First-principles data

compound	symmetry	functional	remark	magnetic moment per atom [Bohr magnetons per atom]
Sb2Se2S	R-3m, #166	r2SCAN+rVV10	-	0.00
Zr2Co2In	P4/mbm, #127	r2SCAN meta-GGA	-	0.00
gamma′-TaCo3	-	DFT (PBE)	-	0.00
PdTh2N2	I4/mmm, #139	r2SCAN meta-GGA	-	0.00
Chevrel-phase YMo6Se8	-	r2SCAN meta-GGA	-	0.00
Pr2ThCo4I	P-6m2, #187	DFT (PBEsol)	4f moments left out	0.00
Hf2MoPd	Fm-3m, #225	r2SCAN+rVV10	-	0.00
Ag2GeS3	Cmc2_1, #36	r2SCAN meta-GGA	-	0.00
K7AgSc8Cl16F16	Fmm2, #42	r2SCAN meta-GGA	-	0.00
Li2HfI6	R-3, #148	r2SCAN+rVV10	-	0.00
Pd5B	Cmcm, #63	r2SCAN meta-GGA	-	0.00
PtSc3TeI2	R3m, #160	r2SCAN+rVV10	-	0.00
LiInTe2O8	C2/c, #15	r2SCAN meta-GGA	-	0.00
ordered BSe0.5S0.5	C2/m, #12	r2SCAN+D4	-	0.00
emplectite BiCuS2	-	r2SCAN meta-GGA	-	0.00
RhF3	R-3c, #167	r2SCAN meta-GGA	-	0.00
BaSc2Te4	Pnma, #62	r2SCAN+rVV10	-	0.00
CuHgCl3	C2/c, #15	r2SCAN+rVV10	-	0.00
Na2ZnCl4	Pnma, #62	r2SCAN meta-GGA	-	0.00
pyrochlore Lu2Ge2O7	-	r2SCAN meta-GGA	-	0.00
NiIn4	Cmmm	r2SCAN meta-GGA	-	0.00
CsCd	R-3m, #166	optB86b-vdW	-	0.00
La5Sb3Br	P63/mcm	r2SCAN+rVV10	-	0.00
CdZnSnF6	P-42_1m, #113	r2SCAN meta-GGA	-	0.00